| crystal | space group | system | functional | remark | result |
|---|---|---|---|---|---|
| a shorted capacitor of wurtzite AlN (0001) between Al(111) electrodes | - | 8 cation planes thick, fcc Al strained to fit the film, abrupt single-domain model, at the interface that the polarization points away from | r²SCAN+rVV10 | not checked against measurements; an electrode reconstructed | interlayer spacing between the last cation layer of the film and the first electrode layer 2.85 Å; buckling of the first electrode layer 2.01 Å; Bader charge per unit area of the electrode half nearer the interface 6.88 e/nm²; mean Bader charge on the outermost nitrogen atoms of the film -2.41 e; largest outward offset of the film's N from its terminal cation layer 0.61 Å |
| HfN (hafnium mononitride) | Fm3̄m, #225 | substitutional silicon impurity at the nitrogen site | optB86b-vdW on r²SCAN geometries | not checked against measurements | E_sol(Si) vs. bulk Si and N₂ 5.94 eV |